Computed values

crystal; symmetry; functional; remark; result; experimental value
CaAu₂Bi; Fm3̄m; r2SCAN meta-GGA; metallic, and in good metals electrons carry most of the heat; "bulk over shear modulus 6.87; longitudinal sound speed 2.72 km/s; transverse sound speed 0.95 km/s; mean sound speed 1.08 km/s; Debye temperature 113 K; minimum lattice thermal conductivity 0.32 W/(m K)"; -
VRu6Si5; Cmmm; r2SCAN meta-GGA; -; energy of formation -0.63 eV/atom; -
SrIn₂Bi₂; Cmcm; r2SCAN+rVV10; -; mean interband ε2 from 800 to 2500 nm 39; -
(NO₂)RuF₆; Cmmm; r2SCAN+rVV10; -; "mean Bader charge (Ru) 2.54 e; mean Bader charge (N) 1.07 e; mean Bader charge (O) -0.08 e; mean Bader charge (F) -0.58 e"; -
Y₄Ti₃GeO₁₄; R3̄m; r2SCAN meta-GGA; -; "field gradient Vzz (Ti) 3.88 ×10²¹ V/m²; field gradient's asymmetry (Ti) 0.01; quadrupole coupling size (Ti) 23.2 MHz; highest NQR line (Ti) 4.96 MHz; field gradient Vzz (Ge) 2.57 ×10²¹ V/m²; field gradient's asymmetry (Ge) 0.00"; -
CsBrF2; R-3m; r2SCAN meta-GGA; -; "electron mass (in the ab plane) 1.8 m_e; electron mass (along c) 1.0 m_e"; -
Rb₃Cu₃As₂; R3̄m; HSE06 hybrid DFT; -; calculated band gap 2.09 eV; -
Ag₂Au₄Zn; Cmmm; r2SCAN meta-GGA; -; "colour CIELAB (L*) 92; colour CIELAB (a*) -1; colour CIELAB (b*) 19; colour CIELAB (C*) 19"; -
Ag₉InAl₂; P4/mmm; r2SCAN meta-GGA; -; "states at the Fermi level per eV per atom of its element (Ag 4d) 0.051; states at the Fermi level per eV per atom of its element (In 5s) 0.095; states at the Fermi level per eV per atom of its element (In 5p) 0.57; states at the Fermi level per eV per atom of its element (Al 3p) 0.61"; -
defect chalcopyrite zinc gallium selenide; -; r2SCAN shifted to the HSE06 gap; -; "refractive index at long wavelengths 2.57; electronic permittivity 6.62; refractive index at 589 nm 2.78; birefringence at long wavelengths 0.007; birefringence at 589 nm 0.011; onset of direct absorption at 1 per μm 2.55 eV"; -
CoAuSe₂; P2₁/m; r2SCAN meta-GGA; -; energy of formation -0.26 eV/atom; -
Mg₃PdAg; Cmcm; r2SCAN meta-GGA; -; "nearest neighbours (Mg–Pd) 2.74 Å; nearest neighbours (Mg–Ag) 2.77 Å"; -
C₈H₁₆Br₄S₄Sn; Cmcm; r2SCAN+rVV10; -; "hole mass (along b) 4.6 m_e; hole mass (along c) 6.5 m_e; hole mass (along a) 11 m_e"; -
Y3Sn2Si2; C2/m; r2SCAN meta-GGA; -; "electrons per atom (filled shells, Si 3p) 2.9; band centre from the Fermi level (filled shells, Si 3p) -3.87 eV"; -
PtGe2Te2Se2; C2/m; r2SCAN+rVV10 shifted to the HSE06 gap; -; "refractive index at 589 nm (at 52° from a) 4.48; refractive index at 589 nm (at 26° from c) 4.80; refractive index at 589 nm (along b) 5.28"; -
Ba₂CrTaS₆; Fm3̄m; r2SCAN meta-GGA; -; "energy above hull 85 meV/atom; cohesive energy 4.94 eV/atom; density 5.18 g/cm³; formation energy with spin-orbit coupling -1.611 eV/atom"; -
zinc silicate-V; -; r2SCAN meta-GGA; -; "energy above hull 83 meV/atom; cohesive energy 4.89 eV/atom; density 5.35 g/cm³"; density = 5.34 g/cm³ (beta (modified spinel))
Co₂NiSi; I4̄m2; r2SCAN meta-GGA; -; "permittivity at 633 nm (ε1) -0.28; permittivity at 633 nm (ε2) 29"; -
MgCr₂V₂S₈; Imm2; HSE06 hybrid DFT; -; calculated least direct gap 0.79 eV; -
La₃Ag₃Al₈; Immm; r2SCAN meta-GGA; -; bulk modulus 78 GPa; -
Cs₃CuMn₂Cl₉; C2/m; r2SCAN+U+rVV10; -; distance to the next valence band of its spin 0.21 eV; -
BaRhAs₂; Fmm2; r2SCAN meta-GGA; -; mean interband ε2 from 800 to 2500 nm 18; -
LaMn4As12; Im-3; r2SCAN meta-GGA; -; net moment 0.00 μB/atom; -
KCuInCl₆; C2; r2SCAN+rVV10 shifted to the HSE06 gap; -; "refractive index at 589 nm (at 40° from c) 1.68; refractive index at 589 nm (at 45° from a) 1.78; refractive index at 589 nm (along b) 1.81"; -